We ran r²SCAN on intermetallic Os3Pd4 (C2/m) and found that its average of the 12 shortest interatomic distances from the Os site is 2.715 angstrom.